Computed values

r²SCAN+rVV10 predicts that magnesium-site chromium (Cr_Mg) in CdMg3Te4 (space group P-43m) (ordered alloy) has a N_unpaired (q = +2) of 2, a N_unpaired (q = +1) of 3, a N_unpaired (q = 0) of 4, a N_unpaired (q = -1) of 5, a Cr local moment for q = +2 (PAW sphere) of 2.75 μB and a Cr local moment for q = +1 (PAW sphere) of 3.08 μB.